First-principles data

Ba3Sn2O7 in I4/mmm by DFT (r2SCAN) → r2SCAN work of adhesion to Ag(111) 0.27 J/m², interfacial energy with Ag(111) (r2SCAN) 1.17 J/m², ratio of work of adhesion to work of cohesion for the interface with Ag(111) (DFT-r2SCAN) 0.15